Simulation summary

Within HSE06, PtTiS₃O (No. 8) (remark: doubtful: it includes the strain energy of another functional's geometry) is found to have an excess enthalpy over a mechanical mixture of I41md TiPtO₄ and I41md TiPtS₄ of 61.33 meV/atom.
Within HSEsol, PtTiSO₃ (No. 8) (remark: doubtful: it includes the strain energy of another functional's geometry) is found to have an excess enthalpy over a mechanical mixture of I41md TiPtO₄ and I41md TiPtS₄ of 157.9 meV/atom.
Pt₂Ti₂S₅O₃ (No. 8) was studied in HSEsol (remark: doubtful: it includes the strain energy of another functional's geometry), where its excess enthalpy over a mechanical mixture of I41md TiPtO₄ and I41md TiPtS₄ equals -10.04 meV/atom.